Calculated properties

formula & symmetry & case & method & result \\
\hline
NiIn8Se6 & Pnnm & - & r2SCAN+rVV10 & bulk modulus 35 GPa \\
Sr3SiO5 (tristrontium silicate) & P4/ncc & - & r2SCAN & density 4.72 g/cm³; energy above competing phases 6 meV/atom; cohesive energy 5.91 eV/atom \\
KSn2Ge3 & C2/m & - & r2SCAN & formation energy -0.1 eV/atom \\
wurtzite BeTe & P63mc & - & r2SCAN, without spin-orbit coupling, at 300 K & density-of-states mass of the electrons 1.41 mₑ; density-of-states mass of the holes 0.96 mₑ \\
AgCoTe4 & P2_1/c & - & r2SCAN+rVV10 & bulk modulus 60 GPa \\
Al3VO6 & R32 & - & r2SCAN+U & density 4.23 g/cm³ \\
YNi3Cu2 & P6/mmm & (11-21) surface, no spin & r2SCAN & work function 4.2 eV \\
orthorhombic iridium monosilicide & - & - & r2SCAN & bulk modulus 228 GPa \\
BiMg3Al5Te9 & P1 & - & r2SCAN & formation energy -0.6 eV/atom \\
SnIr8Si13S11 & P1 & - & r2SCAN & volume 17 Å³/atom \\
Hf4Sn2C3 & P-3m1 & spin-unpolarized & r2SCAN & volume 16 Å³/atom \\
ZnSnP2 & Pna21 & - & r2SCAN+rVV10 & net magnetic moment 0.0 μB/atom \\